Computed values

According to HSE06-D3(BJ)//r²SCAN+rVV10, the ligand transfer F* + AlCl(CH3)2 → Cl* + AlF(CH3)2, which hands Cl to a top Zr atom (originally bonded to 6 F; already with 1 Cl in place of as many F) on ZrF4 (β polymorph), (100) surface (1.54 nm² slab cell) (remark: not checked against measurements) has a binding energy of the reactant on the surface before reaction (negative if bound) of -1.70 eV, an overall reaction energy, separated reactants to separated products of 0.42 eV, an energy change from the separated reactants to the products as adsorbed, desorption not included of -1.61 eV, an energy change on desorption of the gaseous product of 2.02 eV and a ΔE_rxn (separated reactants → separated products, lowest-energy surface configuration found) of 0.31 eV.
According to ωB97M-V//r²SCAN+rVV10 with a CCSD(T) cluster correction, the etch step (*Si)3SiH + MeOH(g) → (*Si)3Si(OCH3) + H2(g) (MeOH replacing H) on Si(111) covered by 1 ML H (one per top Si atom) (1.15 nm² slab cell) (remark: not checked against measurements) has a binding energy of the reactant on the surface before reaction (negative if bound) of -0.21 eV, an overall reaction energy, separated reactants to separated products of -0.68 eV, an energy change from the separated reactants to the products as adsorbed, desorption not included of -0.75 eV and an energy change on desorption of the gaseous product of 0.06 eV.
According to HSE06-D3(BJ)//r²SCAN+rVV10 with a ωB97M-V cluster correction, the etch step (*O)2SiF2 + H2S(g) → (*O)SiF2(SH) + *OH (H2S breaking the Si-O back bond; once the site has reacted with 1 HF) on α-cristobalite SiO2(101) with 4.9 single silanols per nm² (1.63 nm² cell) (remark: not checked against measurements) has an initial-state adsorption energy Ead (negative for binding) of -0.50 eV and a ΔE (separated reactants → product) of 0.46 eV.
According to RPBE//r²SCAN+rVV10, the etch step NF3(g) → F (on 1 Pt) + NF2 (on 1 Pt) (NF3 breaking its N-F bond) on bare Pt(111) (1.07 nm² cell) (remark: not checked against measurements; its electronic state is in doubt) has a binding energy of the reactant on the surface before reaction (negative if bound) of 0.49 eV and a ΔE_rxn (separated reactants → product) of -0.54 eV.
According to RPBE//r²SCAN+rVV10, the etch step (*N)2(*NH)SiF + MeOH(g) → (*N)2SiF(OCH3)···*NH2 (MeOH adding across the Si-N back bond (to *NH)) on β-phase Si3N4(0001) with mixed surface termination, 6.0 NH2 plus 6.0 NH per nm² (1.50 nm² slab cell) (remark: not checked against measurements) has a binding energy of the reactant on the surface before reaction (negative if bound) of -0.07 eV and a ΔE_rxn (separated reactants → product) of 1.47 eV.
At the rev-vdW-DF2//r²SCAN+rVV10 level, the etch step (*C)3SiF + H(g) → (*C)2SiHF + *C• (H• breaking the Si-C back bond, from the Si side) on (0001) face of 4H-SiC with one fluorine atom bonded to every surface silicon atom (A_cell = 0.98 nm²) (remark: not checked against measurements; on the hexagonally stacked one of this polytype's two terraces) shows an initial-state adsorption energy Ead (negative for binding) of -0.04 eV and a ΔE (separated reactants → product) of 0.77 eV.
At the HSE06-D3(BJ)//r²SCAN+rVV10 level, the reaction SnH4(g) → SnH3* + H* (dissociative adsorption) at two bonded surface atoms (bare Ge and bare Ge) on otherwise hydrogen-covered germanium (110) surface (in-plane supercell area 1.36 nm²) (remark: not checked against measurements) shows a pre-reaction adsorption energy, negative when bound of -0.60 eV and a reaction energy ΔE, separated reactants → product of -2.16 eV.
According to rev-vdW-DF2//r²SCAN+rVV10, the reaction SiH3CH3(g) → SiH2CH3* + H* (dissociative adsorption; SiH2CH3 goes to the Ge atom and H to the Si atom) at the two atoms of one dimer (bare Si and bare Ge) on clean Si(001)-(2×1) (in-plane supercell area 2.36 nm²) (remark: not checked against measurements) has a pre-reaction adsorption energy, negative when bound of -0.59 eV and a reaction energy ΔE, separated reactants → product of -1.76 eV.
At the r²SCAN+rVV10 level, the etch step CCl4(g) → CCl3 (near the surface, with no covalent bond to it) + Cl (on 1 Hf), where the CCl3 is held as a cation (CCl4 breaking its C-Cl bond) on uncovered amorphous HfO2 surface (1.19 nm² slab cell) (remark: not checked against measurements; one patch of a glass that a learned potential made) shows a binding energy of the reactant on the surface before reaction (negative if bound) of -0.90 eV and a ΔE_rxn (separated reactants → product) of -0.49 eV.
At the r²SCAN+rVV10 level, the reaction B(C2H5)3(g) + H* → B(C2H5)2* + C2H6(g) (exchange with a surface group; the molecule's C atom bonds to the surface group's H atom, and the rest of the molecule stays on the surface) at a surface N adatom on H-covered GaN(0001)-2×2 with N adatoms (1.05 nm² cell) (remark: not checked against measurements) shows a pre-reaction adsorption energy, negative when bound of -1.39 eV, a reaction energy ΔE, separated reactants → separated products of -1.38 eV, an E_rxn with the gaseous product still adsorbed, relative to the separated reactants of -1.74 eV and a ΔE_des of the gaseous product of 0.36 eV.
At the RPBE//r²SCAN+rVV10 level, the etch step *TiCl3 + HCl(g) → *TiCl3-Cl + H (on 1 O) (HCl splitting its H-Cl bond; once the site has reacted with 3 HCl) on clean (101) surface of anatase TiO2 (1.16 nm² slab cell) (remark: not checked against measurements) shows a binding energy of the reactant on the surface before reaction (negative if bound) of -0.05 eV.
At the HSE06-D3(BJ)//r²SCAN+rVV10 level, the reaction AsH3(g) → AsH2* + H* (dissociative adsorption) at the two atoms of one dimer (bare Si and bare Si) on clean Si(001)-2×1 with one Sn atom at the nearest top-layer site of the same type, not bonded to the site (in-plane supercell area 2.36 nm²) (remark: not checked against measurements; the adsorbed state is at another site) shows a pre-reaction adsorption energy, negative when bound of -1.19 eV.
At the RPBE//r²SCAN+rVV10 level, the ligand transfer F* + SiCl(CH3)3 → Cl* + SiF(CH3)3, which hands Cl to a top La atom (originally bonded to 9 F) on LaF3(0001) (1.33 nm² cell) (remark: not checked against measurements) shows a binding energy of the reactant on the surface before reaction (negative if bound) of 0.33 eV, an overall reaction energy, separated reactants to separated products of -0.29 eV and an energy change from the separated reactants to the products as adsorbed, desorption not included of 1.02 eV.
According to RPBE//r²SCAN+rVV10, the ligand transfer F* + Hhfac → hfac* + HF, which hands hfac to a top Zn atom (originally bonded to 4 F and 1 O) on F-terminated wurtzite ZnO(10-10) with 11.9 F/nm² (1.34 nm² slab cell) (remark: not checked against measurements; the surface is metastable, as it has a lower form) has a binding energy of the reactant on the surface before reaction (negative if bound) of 0.67 eV, an overall reaction energy, separated reactants to separated products of 0.81 eV, an energy change from the separated reactants to the products as adsorbed, desorption not included of 0.97 eV and an energy change on desorption of the gaseous product of -0.16 eV.
According to ωB97M-V//r²SCAN+rVV10, the reaction C-H* + Hf(NMe2)4 → C-Hf(NMe2)3* + HNMe2 (ligand exchange on a hydrogen-ended surface) on diamond(111), with one H on each top C atom (in-plane supercell area 0.88 nm²) (remark: not checked against measurements; crowded by its periodic images) has a pre-reaction adsorption energy, negative when bound of -0.92 eV.
According to rev-vdW-DF2//r²SCAN+rVV10, the ligand transfer F* + HCl → Cl* + HF, which hands Cl to a top Al atom (originally bonded to 3 O and 3 F) on α-Al2O3(0001) slab with a fluorinated surface holding 15.3 F per nm² (1.37 nm² slab cell) (remark: not checked against measurements) has a binding energy of the reactant on the surface before reaction (negative if bound) of -0.12 eV, an overall reaction energy, separated reactants to separated products of 1.10 eV, an energy change from the separated reactants to the products as adsorbed, desorption not included of 1.00 eV and an energy change on desorption of the gaseous product of 0.10 eV.
According to r²SCAN+rVV10, the ligand transfer F* + AlCl(CH3)2 → CH3* + AlFCl(CH3), which hands CH3 to a top Li atom (originally bonded to 5 F) on LiF(100) (1.18 nm² cell) (remark: not checked against measurements) has a binding energy of the reactant on the surface before reaction (negative if bound) of -1.45 eV, an overall reaction energy, separated reactants to separated products of 1.64 eV, an energy change from the separated reactants to the products as adsorbed, desorption not included of -0.03 eV and an energy change on desorption of the gaseous product of 1.67 eV.